Simulation summary

As measured, Ta2Al (P42/mnm) has a density of 12.774 g/cm³ (X-ray). Within r²SCAN, Ta2Al (I4/mmm) is found to have a mass per unit volume of 12.44 g/cm3, an avg. NN distance rNN of 2.827 Å, a unit-cell parameter a of 3.421 Å, a unit-cell parameter c of 8.870 Å and a ⟨dNN⟩ (Ta site, 10-fold coordination) of 2.858 Å.
Cd3MgS2Te2 (Pmm2) (under biaxial strain of +1.6% in the (100) plane) was studied in BLYP+D3, where its cell volume per atom equals 29.6 Å³/atom.
Within PET-OMat-S (machine-learned potential), V2MoNi (P4/mmm) is found to have a ΔEf of -0.07 eV per atom.
Within LDA, C12H10CuN12 (P-1) is found to have a net magnetization of 0.03 μ_B/atom.
PdCuSb4 (P4/mmm) was studied in TM, where its cell volume per atom equals 22.9 Å³/atom.
IrSn (R-3m) was studied in PBEsol, where its DOS near EF (about ±0.2 eV) equals 0.638 states/eV per atom, its Fermi velocity averaged over the Fermi surface equals 5.188 10⁵ m/s, its G_VRH equals 52.01 GPa, its VRH Young's modulus equals 142.3 GPa, its total energy with respect to the P63/mmc structure equals 295.6 meV/atom and its VRH Poisson's ratio equals 0.368.
When Li (bcc, Im-3m) is measured, the Poisson's ratio is 0.36 (polycrystal, derived from measured elastic moduli) and the longitudinal speed of sound is 6030 m/s (293 K). When Li (phase not stated) is measured, the transverse speed of sound is 2820 m/s (83 K) and the Debye temperature is 344 K (limit as T approaches 0 K). elemental lithium (Li) (I4/mmm) was studied in PBEsol, where its c33 equals 18.03 GPa, its c44 equals 10.20 GPa, its VRH Poisson's ratio equals 0.347, its longitudinal sound velocity vl (polycrystalline) equals 5.899 km s⁻¹, its aggregate shear-wave velocity VS equals 2.857 km s⁻¹ and its θD^el equals 351.0 K.
V2CSb (P6_3/mmc) (using the Ti2CSb cell parameters) was studied in PBEsol, where its DOS near EF (about ±0.2 eV) equals 0.973 states/eV per atom, its c11 equals 184.1 GPa, its c12 equals 89.09 GPa, its c13 equals 26.21 GPa, its c33 equals 121.5 GPa and its c44 equals -18.67 GPa.